r²SCAN run on MgRuGa [#38] finished: second-order elastic constant C44 = 78.2 GPa, second-order elastic constant C55 = 48.7 GPa, second-order elastic constant C66 = 105 GPa
r2SCAN+rVV10 run on C20H6F10N2 [#2] finished: second-order elastic constant C44 = 6.5 GPa, second-order elastic constant C55 = 10.1 GPa, second-order elastic constant C66 = 15.9 GPa, second-order elastic constant C14 = 6.2 GPa, second-order elastic constant C15 = 9.1 GPa, second-order elastic constant C16 = 10.6 GPa
r²SCAN run on Sr2PdSi2 [#12] finished: second-order elastic constant C44 = 34.3 GPa, second-order elastic constant C55 = 27.7 GPa, second-order elastic constant C66 = 26.0 GPa, second-order elastic constant C15 = 4.9 GPa, second-order elastic constant C25 = 7.9 GPa, second-order elastic constant C35 = 9.7 GPa
r²SCAN run on MgRuPdSn [#216] finished: second-order elastic constant C11 = 192 GPa, second-order elastic constant C12 = 133 GPa, second-order elastic constant C44 = 91.5 GPa
r²SCAN run on ScTiN2 [#123] finished: second-order elastic constant C11 = 500 GPa, second-order elastic constant C12 = 131 GPa, second-order elastic constant C13 = 120 GPa, second-order elastic constant C33 = 521 GPa, second-order elastic constant C44 = 195 GPa, second-order elastic constant C66 = 192 GPa
r²SCAN run on MgZrInGa [Pmmm] finished: second-order elastic constant C11 = 167 GPa, second-order elastic constant C12 = 52.2 GPa, second-order elastic constant C13 = 56.8 GPa, second-order elastic constant C22 = 155 GPa, second-order elastic constant C23 = 36.7 GPa, second-order elastic constant C33 = 159 GPa
r2SCAN+rVV10 run on C18H26Lu2N2O20 [#2] finished: second-order elastic constant C44 = 7.4 GPa, second-order elastic constant C55 = 18.5 GPa, second-order elastic constant C66 = 10.1 GPa, second-order elastic constant C14 = -4.2 GPa, second-order elastic constant C15 = 11.8 GPa, second-order elastic constant C16 = 4.0 GPa
r²SCAN run on Ti5N2 [#15] finished: second-order elastic constant C11 = 331 GPa, second-order elastic constant C12 = 113 GPa, second-order elastic constant C13 = 94.8 GPa, second-order elastic constant C22 = 284 GPa, second-order elastic constant C23 = 165 GPa, second-order elastic constant C33 = 292 GPa
r²SCAN run on ScPd5Sn [#123] finished: second-order elastic constant C11 = 195 GPa, second-order elastic constant C12 = 114 GPa, second-order elastic constant C13 = 126 GPa, second-order elastic constant C33 = 193 GPa, second-order elastic constant C44 = 76.8 GPa, second-order elastic constant C66 = 71.6 GPa
r²SCAN run on ZrNiAl [#190] finished: second-order elastic constant C11 = 245 GPa, second-order elastic constant C12 = 74.3 GPa, second-order elastic constant C13 = 126 GPa, second-order elastic constant C33 = 191 GPa, second-order elastic constant C44 = 104 GPa
r²SCAN run on Nb2Ni2GeSi [#26] finished: second-order elastic constant C11 = 306 GPa, second-order elastic constant C12 = 180 GPa, second-order elastic constant C13 = 167 GPa, second-order elastic constant C22 = 333 GPa, second-order elastic constant C23 = 118 GPa, second-order elastic constant C33 = 343 GPa
r2SCAN+U run on Cr2(PO4)(P2O7) [#15] finished: second-order elastic constant C46 = -21.9 GPa